Calculated properties

[HSE06 on r2SCAN+rVV10 geometries] polar orthorhombic (Pca21) ZrO2 with Ba on 3.12% of the cation sites and compensating vacancies on 1.56% of the O sites, (111) film at +2% biaxial strain, one quasi-random Zr31BaO63 cell, uniform polarization reversal with the polar and spacer layers swapping roles: theoretical energy band gap (at the transition state) = 5.35 eV
[LC-ωPBE-D3(BJ)/SMD//B3LYP-D4] Si–N bond-breaking reaction between HF₂⁻ and a cluster mimicking silicon nitride (Si(NHSiH₃)₂(NH₂)-NH₂) under aqueous conditions, explicit solvation by 3 further H2O, 1 mol dm⁻³ etchant, by an associative mechanism (remark: this method missed its lab check; ωB97M-V's Si-N barriers are far below those from measured etch rates): ΔG‡ at 25 °C (maximum rise in G from the reactants or any prior minimum) = 35.6 kJ mol⁻¹, log10 of the per-bond transition state theory rate in s⁻¹ at 25 °C in 1 M etchant = 6.6
[rev-vdW-DF2//r2SCAN+rVV10] (101) face of α-cristobalite (SiO₂) bearing 4.9 single silanol groups per square nanometer, reaction O-H* + SiMe3(NMe2) → O-SiMe3* + HNMe2 (SiMe3(NMe2) = (dimethylamino)trimethylsilane), in-plane cell area 1.63 nm² (remark: r2SCAN+rVV10 missed its lab check on barriers): transition-state energy relative to the adsorbed state = 0.61 eV, energy of the transition state with respect to the separated reactants = -0.36 eV
[optB88-vdW//rev-vdW-DF2] *NCCN → *CCN + *N over Ir(211) (remark: not checked against measurements): reaction energy relative to isolated adsorbed species, without coadsorbate interactions = -0.92 eV
[r2SCAN with a full core hole] amorphous In-Ga-Zn oxide (In:Ga:Zn = 3:1:2), O atom (neighbours Zn at 1.94 Å (which has 3 O), Zn at 1.97 Å (4 O), Zn at 1.99 Å (4 O), Zn at 2.00 Å (4 O); 3.18 Å from the defect) at an O vacancy (charge 0; the missing O was bonded to 1 In, 1 Ga and 2 Zn; nearest metals Ga at 1.8 Å, Zn at 1.9 Å, Zn at 2.4 Å, In at 2.5 Å and In at 3.4 Å), 1 eV broadening, energy scale calibrated to ZnO's measured peak (remark: not checked against measurements; a learned potential made the glass): O K-edge XANES peak height (absolute cross section, peak 1 of 2) = 1.23 Mb, absolute height of the 2nd of 2 peaks in the oxygen K-edge absorption spectrum = 0.59 Mb
[ωB97M-V//ωB97X-D3(BJ)] the gas-phase dissociative electron attachment e⁻ + AlMe(PH3) → Al(PH3)⁻ + CH3 (remark: not checked against measurements): thermochemical threshold E_th(0 K) = 2.65 eV
[r2SCAN+rVV10//rev-vdW-DF2] *COOH → *CO₂ + *H over Ru(0001) (remark: the same calculation in rev-vdW-DF2 missed its lab check): forward activation barrier from the adsorbed reactant = 0.98 eV
[r2SCAN] amorphous InGaZnO_x (In/Ga/Zn molar ratio 3/1/1), O atom (neighbours Ga at 1.87 Å (which has 4 O), In at 2.20 Å (5 O), In at 2.26 Å (3 O), In at 2.43 Å (6 O); 3.08 Å from the defect) at an O vacancy (charge 0; the missing O was bonded to 2 In and 1 Zn; nearest metals In at 1.3 Å, In at 2.2 Å, Zn at 2.8 Å, Ga at 3.2 Å and In at 3.5 Å) (remark: not checked against measurements; a learned potential made the glass; includes a lasting rearrangement of the glass; with the core hole its sign may differ): initial-state O 1s core-level shift (CLS) from the mean O binding energy in the defect-free film = 0.84 eV, change in the atom's initial-state O 1s binding energy on introducing the defect = 0.56 eV
[PBE0-D3(BJ)//ωB97X-D3(BJ)] gas-phase dissociative electron attachment e⁻ + TaCl5(SMe2) → TaCl5⁻ + Me2S (remark: not checked against measurements): thermochemical threshold E_th(0 K) = -1.52 eV
[ωB97X-D3(BJ)] gaseous GeHMeCl⁺, singlet, cation of: chlorohydrido(methyl)germanium: zero-point energy = 1.241 eV, lowest harmonic frequency = 27 cm^-1, max. harmonic vib. freq. = 3197 cm^-1
[G0W0 from r2SCAN + r2SCAN relaxation energies] β-Si3N4 (space group P63/m), Pt on Si's site (remark: spin-orbit coupling matters here, and is left out; less sure for a partly filled d or f shell; an unsure finite-size correction; a charge may not be stable; the host's gap may be too narrow; not converged with the cell's size; not checked against measurements): charge-state transition level (2-/3-) referenced to the VBM = 3.88 eV
[HSE06 on r2SCAN+rVV10 geometries] wurtzite-type GaN with lanthanum substituted on 8.33% of the cation sites, (0001) film, in-plane biaxial strain +3%, a single quasi-random Ga₄₄La₄N₄₈ configuration, best (lowest) unconstrained path found for reversing P in 48 f.u. (remark: not checked against measurements): ferroelectric switching barrier = 70.8 meV per formula unit
[PBE0-D3(BJ)//ωB97X-D3(BJ)] gas-phase dissociative ionization e⁻ + Ru(cod) → Ru⁺ + cod + 2 e⁻, cod: 1,5-cyclooctadiene (remark: not checked against measurements; an atom's spin-orbit lowering may be too small): thermochemical threshold E_th(0 K) = 10.31 eV
[RPBE//rev-vdW-DF2] the reaction O2* → 2 O* on Rh(111) precovered with 1.3 (Cp) per nm², 1.57 nm² cell (remark: not checked against measurements): reaction energy relative to isolated adsorbed species, without coadsorbate interactions = -2.42 eV
[r2SCAN+rVV10] hydroxylated m-HfO₂(1̄11) (2.3 terminal and 2.3 bridging OH nm⁻²) after exchange of 1.5 OH nm⁻² for Cl, 1.31 nm² slab cell: valence band maximum of the slab relative to vacuum = -6.96 eV, conduction band minimum of the slab relative to vacuum = -2.22 eV
[transition-state theory on optB88-vdW//r2SCAN+rVV10 (no better than guessing on published processes)] bare TiN(100) versus amorphous SiO2 with 4.1 OH per nm², initial uptake of tricarbonyl(trimethylenemethane)ruthenium after the inhibitor butylamine (100 Pa; a layer with a one-molecule gap in each cell wherever it stays), precursor at 10 Pa (remark: r2SCAN+rVV10 missed its lab check on sticking probabilities; first steps on ideal surfaces, not a film's selectivity; one patch of a glass that a learned potential made; the limits are for a further step that takes 1 s or no time; the reference surface relaxed to a lower form; the slab has a lower form; this approach missed its lab check on selectivity; uptake on TiN(100) is rough): lower-bound estimate of the decadic logarithm of the uptake-rate ratio of TiN(100) to SiO₂ at 250 °C = -17.1, lower-bound estimate of the decadic logarithm of the uptake-rate ratio of TiN(100) to SiO₂ at 350 °C = -14.5, upper limit of log10 of the uptake rate on TiN(100) over that on SiO₂ at 250 °C = -14.9, upper limit of log10 of the uptake rate on TiN(100) over that on SiO₂ at 350 °C = -10.6
[rev-vdW-DF2//r2SCAN+rVV10] bulk ZrF4 (space group C2/c), etch reaction ZrF4(s) + 4 CH4(g) → Zr(CH3)4(g) + 4 HF(g) (remark: only r2SCAN+rVV10 has a lab check's verdict): net reaction energy per atom removed = 11.71 eV
[ωB97M-V//ωB97X-D3(BJ)] unimolecular decomposition of the free BeCl₂ cation to Cl + BeCl⁺ (remark: not checked against measurements): ΔE_diss(0 K) = 2.03 eV
[PBE0-D3(BJ) on r2SCAN+rVV10 geometries] Si₂₂C₂₂O₃₃H₆₆ supercell representing low-k OSG (SiCOH) with one terminal methyl per Si, reaction Si-O + HBr → Si-Br + H-O of one molecule with one Si-O bond, for one representative 1.63 Å Si–O bond, attacked Si coordinated by 3 O and 1 C, leaving O by 2 Si, Si–O–Si angle 148° (remark: the glass is a bond-switching model): theoretical E_g(Γ) before the molecule arrives = 7.66 eV, theoretical HOMO–LUMO gap of the reactant-complex cell at Γ = 7.58 eV, theoretical gamma-point energy gap of the simulation cell at the TS geometry = 6.68 eV, theoretical Γ–Γ gap of the periodic cell in the product configuration = 7.39 eV
[r2SCAN] amorphous InGaZnO₄, 15 O atoms (those within 4 Å of the defect) at an O vacancy holding two H (charge 0; as two H on metals; the missing O was bonded to 3 In and 1 Ga; nearest metals Ga at 1.7 Å, In at 2.1 Å, In at 2.3 Å, In at 2.6 Å and Zn at 3.4 Å) (remark: not checked against measurements; a learned potential made the glass): mean initial-state O 1s core-level shift (CLS) in binding energy vs. the same atoms without the defect = 0.02 eV
[HSE06 (partly with r2SCAN force constants) + T-matrix and Boltzmann transport] α-alumina, Sn_Al, q = -1, n_def = 1 × 10²⁰ cm⁻³, no scattering by free carriers (remark: the same calculation in r2SCAN missed its lab check on dopants that give free carriers; the defect's scattering is probably a little low): mean defect-induced phonon scattering rate at 2 THz = 2.7 ns⁻¹, mean defect-induced phonon scattering rate at 3 THz = 53 ns⁻¹, mean defect-induced phonon scattering rate at 4 THz = 380 ns⁻¹, mean defect-induced phonon scattering rate at 6 THz = 120 ns⁻¹, mean defect-induced phonon scattering rate at 8 THz = 170 ns⁻¹, mean defect-induced phonon scattering rate at 12 THz = 240 ns⁻¹
[HSE06] wurtzite aluminum nitride (space group P6₃mc), (Hᵢ–V_N) defect complex, charge -1, spin 1/2, about C1 symmetry, nucleus: Al with 3 N at 1.90 to 1.94 Å, 3.07 Å from the atom with the most spin: e²qQ/h of ²⁷Al = 3.87 MHz, quadrupole asymmetry parameter = 0.62, Voronoi spin population of the atom = 0.162 electrons, s-orbital spin population in the atom's PAW sphere = 0.021 electrons, N_p↑ − N_p↓ in the atom's PAW sphere = 0.032 electrons, d-projected spin magnetization within the atom's PAW sphere = 0.008 electrons
[HSE06] Sb on In's site beside a vacancy of Se in free-standing monolayer InSe (remark: not checked against measurements): association energy (neutral pair from neutral constituents, energy cost of separating the pair) = 1.29 eV
[RPBE on r2SCAN+rVV10 geometries] isolated Ru atom on free-standing monolayer 1H-MoS₂ containing a tilt grain boundary of misorientation angle 21.8° made of 5- and 7-membered rings with S-S homoelemental bonds (remark: the same calculation in r2SCAN+rVV10 missed its lab check): depth of the deepest binding site below the free-atom energy (positive if bound) = 5.72 eV, penetration transition-state energy vs. free atom = -4.44 eV, energy at the most stable site relative to an adatom on the pristine sheet = -3.46 eV, energy at the top of the pass-through path measured from the adatom state on the pristine monolayer = -2.18 eV
[r2SCAN] interstitial N at the Σ9 (114)[1-10] symmetric tilt grain boundary in bcc Mo, one N atom per 0.21 nm² of boundary, pulled along its normal at 0 K with the lateral lattice held, 36-site bicrystal 4.5 Å across at its narrowest with boundaries 14 Å apart, strain counted from the clean bicrystal's length: distance between the Mo-N neighbours that the load stretches most (at 0% strain) = 2.23 Å, radius of the largest empty sphere between nuclei at 0% strain = 1.9 angstrom
[PBE0-D3(BJ)/SMD//B3LYP-D4] the aqueous cleavage of the Zn-O bond of Zn(OH)(H2O)2-OSn(OH)3 (a cluster model of an oxide of In, Ga, Zn or Sn, such as IGZO or ITO) by HF, 3 further explicit waters, etchant at 1 mol/L, a path on which the metal first binds the new group (remark: this method missed its lab check; the change with temperature is unreliable; the metal has fewer neighbors than in many solids, so may react far more easily than its film; the metal may hold too few waters; ωB97M-V's barriers on metals are below measured ones; forms with a further bridge, which can be much lower, were left out): log10 of the per-bond transition state theory rate in s⁻¹ at 80 °C in 1 M etchant = 6.6
[PBEsol on r2SCAN+rVV10 geometries] vacuum-separated ZrO₂ (111) slab containing 5 cation planes and constructed from the non-centrosymmetric orthorhombic structure (space group Pca2_1), polarization axis c, -1.5% applied biaxial strain, 1 OH⁻ bound to the positively poled surface and as many H⁺ to the negatively poled one per 44 Å² cell (remark: not checked against measurements): E_surf (mean of both faces, relative to the equally strained crystal and free H2O at 0 K) = 0.84 J m⁻², energy relative to the bulk monoclinic (P21/c) phase without strain and free H2O at 0 K = 297.9 meV per cation, energy of the corresponding bulk at the same strain with respect to unstrained monoclinic (P21/c) bulk = 63.7 meV per cation, H₂O adsorption energy per pair of charges placed on the faces, relative to the clean slab (negative if exothermic) = -2.257 eV
[binary-encounter-Bethe (BEB) theory on Hartree-Fock orbitals with an ωB97M-V threshold] gaseous SiCl2, name: silicon dichloride (remark: not checked against measurements): electron-impact ionization rate constant (Maxwellian EEDF, T_e = 2 eV) = 2.2e-16 m³/s, electron-impact ionization rate constant (Maxwellian EEDF, T_e = 3 eV) = 2e-15 m³/s, electron-impact ionization rate constant (Maxwellian EEDF, T_e = 5 eV) = 1.3e-14 m³/s, electron-impact ionization rate constant (Maxwellian EEDF, T_e = 10 eV) = 6.9e-14 m³/s
[RPBE ΔSCF on r2SCAN+rVV10 geometries] bare CoSi2(111), ending in a Si-Co-Si trilayer, C atom (in C2H5; bonded to 3 H and C) of reacted GaEt3 (split into C4H10Ga (on Co and Si) and C2H5 (on Si)), coverage 0.91 per nm² (remark: not checked against measurements; other products may be lower): C 1s XPS chemical shift from C bound to 3 H and one C in gas-phase Ga(C2H5)3, with the work function of the surface before adsorption added = -1.24 eV
[scalar-relativistic MP2] an isolated pair of neutral K and Br atoms, lowest electronic state found, spin-unrestricted (remark: unlike r2SCAN's): excess of α over β electrons at an interatomic distance of 1.1 Å = 0.00
[r2SCAN] interstitial Cu in amorphous GeO₂, energetically preferred site of each cell, arithmetic mean over cells (remark: not checked against measurements; a learned potential made the glass): charge-state transition level (2+/+) referenced to the VBM = 1.16 eV, charge-state transition level (+/0) referenced to the VBM = 3.20 eV, charge-state transition level (0/-) referenced to the VBM = 3.25 eV
[rev-vdW-DF2] SiFI3 adsorbed on Si-terminated PtSi(011) (axes b < a < c) (remark: a pose with a barely broken bond is lower; some starts fell apart, so it may be short-lived): ΔZPE of adsorption = 0.01 eV, adsorbate net charge from Bader charge analysis = 0.02 e, Δφ on adsorption at 1.58 nm² per adsorbate = 0.03 eV, top harmonic vibrational frequency of the adsorbed species = 855 cm^-1